Calculated properties

When a neutral V_La center in La2Rh4AgSb3 (lanthanum rhodium silver antimonide) (space group P-4m2) (30-atom cell, μ_i = μ_i(pure element)) is calculated with vdW-DF3-opt2 (remark: doubtful: it includes the strain energy of another functional's geometry), the formation energy is 4.45 eV.